First-principles data

Within rev-vdW-DF2, HNMe2 adsorbed on bare Nb(110) (coverage 0.81 per nm², intact) is found to have a shortest bond from adsorbate N to surface Nb of 2.38 Å.